DFT results

Within r²SCAN+U+rVV10, K2CuBr4 in P4/mmm is found to have a field gradient Vzz (K) of 0.32 ×10²¹ V/m², a field gradient's asymmetry (K) of 0.66, a quadrupole coupling size (K) of 0.460 MHz, a highest NQR line (K) of 0.246 MHz, a field gradient Vzz (Cu) of -4.91 ×10²¹ V/m² and a field gradient's asymmetry (Cu) of 0.00.
Within r²SCAN, CoPaON in P4/mmm is found to have a field gradient Vzz (Co) of -2.90 ×10²¹ V/m², a field gradient's asymmetry (Co) of 0.00, a quadrupole coupling size (Co) of 29.4 MHz, a highest NQR line (Co) of 6.31 MHz, a field gradient Vzz (O) of -5.18 ×10²¹ V/m² and a field gradient's asymmetry (O) of 0.03.
the ytterbium platinum boride YbPt2B in P6222, no. 180 was studied in r²SCAN, where its field gradient Vzz (B) equals 0.98 ×10²¹ V/m², its field gradient's asymmetry (B) equals 0.72, its quadrupole coupling size (B) equals 0.960 MHz and its highest NQR line (B) equals 0.520 MHz.
Within r²SCAN, B2BaO6Po in R-3, no. 148 is found to have a field gradient Vzz (Ba) of -8.14 ×10²¹ V/m², a field gradient's asymmetry (Ba) of 0.00, a quadrupole coupling size (Ba) of 46.4 MHz, a highest NQR line (Ba) of 23.2 MHz, a field gradient Vzz (B) of 2.64 ×10²¹ V/m² and a field gradient's asymmetry (B) of 0.00.
the strontium scandium arsenide Sr3ScAs3 in Cmce, no. 64 was studied in r²SCAN+rVV10, where its field gradient Vzz (Sc) equals 2.75 ×10²¹ V/m², its field gradient's asymmetry (Sc) equals 0.19, its quadrupole coupling size (Sc) equals 14.6 MHz and its highest NQR line (Sc) equals 3.12 MHz.
Within r²SCAN+U+rVV10, F5Se2V in P-1, no. 2 is found to have a field gradient Vzz (V) of -2.93 ×10²¹ V/m², a field gradient's asymmetry (V) of 0.19, a quadrupole coupling size (V) of 3.68 MHz, a highest NQR line (V) of 0.786 MHz, a field gradient Vzz (Se) of -37.7 ×10²¹ V/m² and a field gradient's asymmetry (Se) of 0.58.
Within r²SCAN, the strontium beryllium neptunium nitride SrBeNpN3 in P21/m, no. 11 is found to have a field gradient Vzz (Sr) of -5.17 ×10²¹ V/m², a field gradient's asymmetry (Sr) of 0.20, a quadrupole coupling size (Sr) of 38.1 MHz, a highest NQR line (Sr) of 6.34 MHz, a field gradient Vzz (Be) of -0.62 ×10²¹ V/m² and a field gradient's asymmetry (Be) of 0.13.
Within r²SCAN+rVV10, KInSiS4 in Cmcm is found to have a field gradient Vzz (K) of 2.83 ×10²¹ V/m², a field gradient's asymmetry (K) of 0.64, a quadrupole coupling size (K) of 4.12 MHz, a highest NQR line (K) of 2.20 MHz, a field gradient Vzz (In) of 6.30 ×10²¹ V/m² and a field gradient's asymmetry (In) of 0.12.
Within r²SCAN, Cu2O10Se2Tl in C2/m, no. 12 is found to have a field gradient Vzz (Se) of 7.97 ×10²¹ V/m² and a field gradient's asymmetry (Se) of 0.97.
Within r²SCAN, the Zr-Ti-Mo compound ZrTi6Mo2 in P-3m1, no. 164 is found to have a field gradient Vzz (Zr) of -10.0 ×10²¹ V/m², a field gradient's asymmetry (Zr) of 0.00, a quadrupole coupling size (Zr) of 42.6 MHz, a highest NQR line (Zr) of 12.8 MHz, a field gradient Vzz (Mo) of 10.9 ×10²¹ V/m² and a field gradient's asymmetry (Mo) of 0.00.
Within r²SCAN+U, the potassium cadmium neptunium bromide KCdNpBr6 in P-31c, no. 163 is found to have a field gradient Vzz (K) of -0.22 ×10²¹ V/m², a field gradient's asymmetry (K) of 0.41, a quadrupole coupling size (K) of 0.319 MHz, a highest NQR line (K) of 0.164 MHz, a field gradient Vzz (Cd) of -0.45 ×10²¹ V/m² and a field gradient's asymmetry (Cd) of 0.83.
Within r²SCAN+rVV10, C13H13NO3S in P-1, no. 2 is found to have a field gradient Vzz (N) of -10.2 ×10²¹ V/m², a field gradient's asymmetry (N) of 0.35, a quadrupole coupling size (N) of 5.02 MHz, a highest NQR line (N) of 4.20 MHz, a field gradient Vzz (S) of 3.89 ×10²¹ V/m² and a field gradient's asymmetry (S) of 0.35.